DFT (PBEsol) gives the Al–C complex (Al_B–C_B) in h-boron nitride (C1-symmetric configuration, charge -1, at the experimental lattice) (remark: the defect's name may not fit its relaxed structure) a shortest C–N bond length at the defect of 1.318 Å.